TiAuAl, (11-20) film, about 9 Å thick by GGA-PBEsol -> work function 4.67 eV
rhombohedral Al3Ga2PAs4 (space group R3m), (11-20) facet, 6.0-Å-thick slab by HSE06 hybrid DFT -> surface energy 0.83 J/m2